Calculations on a tetragonal C5Ta4Zr(110) slab in I4/mmm (9.0 Å thick layer) with HSE06 (remark: doubtful: it includes the strain energy of another functional's geometry) yield a surface energy γ of 1.58 J m-2. With PBEsol, we obtain for a hexagonal In2IrMg4Pd(11-20) slab in P-6m2 (11.5 Å thick layer) a surface energy γ of 1.10 J m-2. Calculations on a monoclinic Al8W3(100) slab in C2/m (13.4 Å thick layer) with HSE06 (remark: doubtful: it includes the strain energy of another functional's geometry) yield a surface energy γ of 2.63 J m-2. Calculations on a rhombohedral ordered In0.6Ga0.4P0.2Sb0.8(11-20) slab in R3m (8.8 Å thick layer) with r2SCAN yield a surface energy γ of 0.36 J m-2.